CsRbGe₂F₆ in Pm, no. 6; TASK; computed minimum direct band gap 4.861 eV
V₃W₅ in Im3̄m, no. 229, +0.75% biaxial strain parallel to (110); PBEsol; average volume per atom 14.7 Å³ per atom
TiSnS₂Se₂ in Imm2, no. 44; PBEsol; mean density of states in a window of roughly ±0.4 eV centred on E_F 0.293 states/eV per atom; shear modulus (VRH average) 19.63 GPa; VRH Young's modulus 49.90 GPa; VRH Poisson's ratio 0.271; v_L (polycrystal) 3.647 km/s; polycrystalline transverse sound velocity 2.043 km/s
In₂CdF₄ in I4/mmm, no. 139; vdW-DF2 (remark: without LO-TO splitting); highest optical phonon frequency at Γ 338 cm⁻¹
LuZn₂SbSO₅ in P1, no. 1; LDA (remark: doubtful: it includes the strain energy of another functional's geometry); formation energy from the elements -2.03 eV/atom
NaAu3HfTe4 in P-43m; SCAN; m_h* (harmonic average over directions) 0.287 m_0
SiGe₉ in I4̄m2, no. 119, +1.6% strain along [110], no Poisson relaxation; r2SCAN; computed bandgap energy 0.46 eV
Hf₂PdN in P6₃/mmc, no. 194; LDA (remark: doubtful: it includes the strain energy of another functional's geometry); formation energy from the elements -1.29 eV/atom